## reaction Hf(NH2)CpCl* → Hf(HCl)Cp(NH)* on Hf/N-terminated HfN(100)
rev-vdW-DF2 results
remark: this method puts whole depositions too far uphill
reaction energy (each species adsorbed separately): 3.16 eV

## organosilicate glass (SiCOH) with CH3/Si = 1 (Si₂₂C₂₂O₃₃H₆₆ model), reaction Si-O + H2S → Si-SH + H-O of one molecule with one Si-O bond, mean over 3 typical bonds
rev-vdW-DF2 on r2SCAN+rVV10 geometries results
remark: the same calculation in r2SCAN+rVV10 missed its lab check on reaction energies; the glass is a bond-switching model
reaction energy (from the free gas and the empty glass, negative if favourable): 0.85 eV

## x = 1.75 composition of a-SiOₓ modeled by Si₄₀O₇₀, reaction Si-Si + HBr → Si-Br + H-Si of one molecule with one Si-Si bond, at one 2.3 Å bond picked for a low product, with the attacked Si bonded to 3 O and 1 Si, and the leaving Si to 3 O and 1 Si at angles of 110°, 110° and 111° to the bond
r2SCAN+rVV10 results
remark: this method missed its lab check on reaction energies; the glass is a bond-switching model
reaction energy (from the free gas and the empty glass, negative if favourable): -0.75 eV

## CH₃OH* → CH₂OH* + H* on acac-precovered Ir(211) (1.6 acac/nm²), 1.82 nm² cell, acac: acetylacetonate
RPBE//rev-vdW-DF2 results
remark: not checked against measurements; the layer has a lower arrangement that the search missed; the search may have missed a lower arrangement of the layer
reaction energy (each species adsorbed separately): -0.53 eV

## CH₃CH₂CH₂N(CH₃)CH₃* → CH₃CHCH₂N(CH₃)CH₃* + H* on the Ni/Si-terminated NiSi(010) surface (lattice parameters b < a < c)
r2SCAN+rVV10//rev-vdW-DF2 results
remark: not checked against measurements
reaction energy (each species adsorbed separately): -0.89 eV

## reaction ZrCp2Cl2* + SiCl3* → ZrCp2Cl* + SiCl4* on Si-terminated ZrSi2(021) (axes c < a < b)
RPBE//rev-vdW-DF2 results
remark: this method puts whole depositions too far uphill
reaction energy (each species adsorbed separately): 0.56 eV

## decomposition of adsorbed cyclo[CH(SiI₂)CHCHCHCH] into the adsorbates cyclo[CH(SiI)CHCHCHCH] and I on ScSi(010) terminated by Sc and Si (unit cell with c < a < b)
optB88-vdW//rev-vdW-DF2 results
remark: not checked against measurements
reaction energy (each species adsorbed separately): -0.57 eV

## the reaction CH3CC* → CH2CC* + H* on Al/Ru-terminated RuAl(110)
r2SCAN+rVV10//rev-vdW-DF2 results
remark: not checked against measurements; the slab's lower magnetic state isn't used
reaction energy (each species adsorbed separately): 0.04 eV

## W(C₂H₅)Cl₅* + H* → WCl₅* + C₂H₆* on W(110)
optB88-vdW//rev-vdW-DF2 results
remark: this method puts whole depositions too far uphill
reaction energy (each species adsorbed separately): -2.72 eV

## elementary step CNH₂* → CNH* + H* on the Al/Cu-terminated η2-CuAl(001) surface, with cell axes ordered b < c < a
optB88-vdW//rev-vdW-DF2 results
remark: not checked against measurements
reaction energy (each species adsorbed separately): -0.03 eV

## the reaction Al(CH3)3* → Al(CH3)2* + CH3* on Al/Ni-terminated NiAl(110) precovered with 1.2 iPr-amd per nm², 1.64 nm² cell, iPr-amd: N,N'-diisopropylacetamidinate
r2SCAN+rVV10//rev-vdW-DF2 results
remark: this method puts whole depositions too far uphill
reaction energy (each species adsorbed separately): -0.37 eV

## the reaction SiH4* → SiH3* + H* on Si-terminated IrSi(011) (axes b < a < c) precovered with 4.4 PF3 per nm², 1.57 nm² cell
rev-vdW-DF2 results
remark: not checked against measurements; an adsorbed state may be short-lived
reaction energy (each species adsorbed separately): -0.62 eV

## the reaction Pt(cod)* + O* → Pt* + cyclo[CH(O)CH2CH2CHCHCH2CH2CH]* on Pt(111), cod: 1,5-cyclooctadiene
RPBE//rev-vdW-DF2 results
remark: this method puts whole depositions too far uphill
reaction energy (each species adsorbed separately): 2.12 eV

## SiH₃CH₃(ads) → CH₃(ads) + SiH₃(ads) on Mo₃Si(110) (Si termination, I precoverage 5.9 nm⁻²), 1.35 nm² cell
optB88-vdW//rev-vdW-DF2 results
remark: not checked against measurements; an adsorbed state may be short-lived
reaction energy (each species adsorbed separately): 1.51 eV

## Si₀.₅Ge₀.₅(100)-(2×1):H (one H per dimer atom), etch step (*Ge)2(*SiH)Ge• + Br2(g) → (*Ge)2(*SiH)GeBr + Br(g) (the dangling bond taking Br from Br2), 1.22 nm² cell
r2SCAN+rVV10 results
remark: not checked against measurements; one random arrangement of the alloy; other bonds change too; the by-product is still bonded; without the halogen atom's spin-orbit coupling
reaction energy (from the separated reactants to the adsorbed products, before desorption): -2.19 eV

## the reaction NH* → H* + N* on Al-terminated Ni2Al3(10-11)
r2SCAN+rVV10//rev-vdW-DF2 results
remark: not checked against measurements
reaction energy (each species adsorbed separately): -0.55 eV

## non-crystalline HfSiO₄, reaction Si-O + HBr → Si-Br + H-O of one molecule with one Si-O bond, mean over 3 typical bonds
r2SCAN on r2SCAN+rVV10 geometries results
remark: the same calculation in r2SCAN+rVV10 missed its lab check on reaction energies; a learned potential made the glass; the search is unsure in glasses with a metal; many such bonds gave no path; at some sites the attacked bond doesn't fully break
reaction energy (from the free gas and the empty glass, negative if favourable): 1.45 eV

## CNC(CH₃)NC* + O* → CNC(CH₂)NC* + OH* on Ni(111)
RPBE//rev-vdW-DF2 results
remark: not checked against measurements
reaction energy (each species adsorbed separately): 0.94 eV

## clean rutile-type SnO₂(110), etch step *OH + *OH → *O + H2O(g) (H2O forming from OH and a neighbouring OH; once the site has reacted with 2 HCl), 1.29 nm² cell
r2SCAN+rVV10 results
remark: not checked against measurements; sensitive to the slab's thickness; the initial surface may have a lower form
reaction energy (to the separated products): 3.67 eV
reaction energy (to the adsorbed products, before desorption): 1.65 eV

## *Zr(CH₃)Br₃ + *H → *ZrBr₃ + *CH₄ on ZrAl₃(110) (D0₂₃, Al-terminated)
RPBE//rev-vdW-DF2 results
remark: this method puts whole depositions too far uphill
reaction energy (each species adsorbed separately): -0.09 eV

## the reaction AlH(CH3)I* → Al(CH3)I* + H* on Al/Cu-terminated θ-CuAl2(101)
rev-vdW-DF2 results
remark: this method puts whole depositions too far uphill
reaction energy (each species adsorbed separately): -0.09 eV

## non-crystalline As₂Se₃, reaction Se-Se + HF → Se-F + H-Se of one molecule with one Se-Se bond, at one 2.35 Å bond picked for a low transition state, with the attacked Se bonded to 1 Se and 1 As, and the leaving Se to 1 Se and 1 As at an angle of 92° to the bond
rev-vdW-DF2 on r2SCAN+rVV10 geometries results
remark: the same calculation in r2SCAN+rVV10 missed its lab check on reaction energies; a learned potential made the glass; the attacked bond doesn't fully break
reaction energy (from the free gas and the empty glass, negative if favourable): 0.95 eV

## hydroxylated bixbyite In2O3(111), with 3.4 bridging OH per nm², reaction O-H* + O-InMe(dmp)* → (O)2In(dmp)* + CH4 (later ligand exchange; following O-H* + InMe2(dmp) → O-InMe(dmp)* + CH4; the grafted In is bonded to one O and one OH of the surface; dmp = 3-dimethylaminopropyl), 1.78 nm² cell
r2SCAN+rVV10 results
remark: not checked against measurements
reaction energy (to the separated products, at the best site found): 0.49 eV

## 4H-SiC(0001) surface with each topmost Si atom terminated by one H atom, etch step (*C)2SiF2 + HF(g) + H2O(g) → (*C)SiF3 + *CH + H2O(g) (HF breaking the Si-C back bond, with H2O as the proton's relay; once the site has reacted with 1 HF), 0.98 nm² cell
RPBE//r2SCAN+rVV10 results
remark: not checked against measurements; on the hexagonally stacked one of this polytype's two terraces; other bonds change too
reaction energy (from the separated reactants to the separated products): -0.27 eV
reaction energy (from the separated reactants to the adsorbed products, before desorption): -0.23 eV

## reaction Ru(chd)(CO)3* → Ru(chd)(CO)2* + CO* on Ru/Si-terminated CsCl-type RuSi(110), chd: 1,3-cyclohexadiene
r2SCAN+rVV10//rev-vdW-DF2 results
remark: this method puts whole depositions too far uphill
reaction energy (each species adsorbed separately): -1.28 eV

## amorphous La2O3, reaction La-O + H2O → La-OH + H-O of one molecule with one La-O bond, lowest found in a search over such bonds
r2SCAN+rVV10 results
remark: this method missed its lab check on reaction energies; a learned potential made the glass; the search is unsure in glasses with a metal; the attacked bond doesn't fully break
reaction energy (from the free gas and the empty glass, negative if favourable): -2.15 eV

## GaN(10-10) facet whose top Ga atoms each carry one NH₂ and whose top N atoms each carry one H, etch step *NH + HBr(g) → Br (held as an anion, near the surface but with no covalent bond to it) + *NH-H (HBr splitting its H-Br bond), 0.99 nm² cell
HSE06-D3(BJ)//r2SCAN+rVV10 results
remark: not checked against measurements
reaction energy (from the separated reactants to the product): 0.46 eV

## reaction (Cp)* → cyclo[CCHCHCHCH]* + H* on Si-terminated MnP-type RhSi(011) (axes b < a < c) precovered with 12.6 Si per nm², 1.58 nm² cell
r2SCAN+rVV10//rev-vdW-DF2 results
remark: not checked against measurements; the surface itself rearranges; the search may have missed a lower arrangement of the layer
reaction energy (each species adsorbed separately): -0.07 eV

## clean Ge(001)-(2×1) apart from the reaction site, reaction CH3* + H* → CH4(g) (recombinative desorption) at facing atoms of two dimer rows (Ge-CH3 and Ge-H), 2.56 nm² cell
HSE06-D3(BJ)//r2SCAN+rVV10 results
remark: not checked against measurements
reaction energy (to the separated products): 0.44 eV
reaction energy (to the adsorbed products, before desorption): 0.23 eV
desorption energy of the gaseous product: 0.22 eV

## dissociation of adsorbed SiH₃Cl into SiH₃* and Cl* on Si-terminated CoSi₂(111) bearing 1.3 ⁱPr-amd per nm², 1.49 nm² cell, iPr-amd: N,N'-diisopropylacetamidinate
rev-vdW-DF2 results
remark: not checked against measurements
reaction energy (each species adsorbed separately): -0.70 eV

## dissociation of adsorbed Si₂H₆ into adsorbed SiH₃SiH₂ and H on CH₂CHCH₂-precovered Co/Si-terminated CoSi(100) (3.4 CH₂CHCH₂/nm²), 1.17 nm² cell
optB88-vdW//rev-vdW-DF2 results
remark: not checked against measurements; the layer rearranges into a higher form than its reference, and a lower one may exist; an adsorbed state may be short-lived; it may split as it lands
reaction energy (each species adsorbed separately): 0.08 eV

## Si₃₂C₁₆O₄₈H₃₂ model of organosilicate glass (SiCOH) in which one bridge in four is CH₂, reaction Si-C + HBr → Si-Br + H-C of one molecule with one Si-C bond, mean over 3 typical bonds
r2SCAN on r2SCAN+rVV10 geometries results
remark: the same calculation in r2SCAN+rVV10 missed its lab check on reaction energies; the glass is a bond-switching model
reaction energy (from the free gas and the empty glass, negative if favourable): 0.57 eV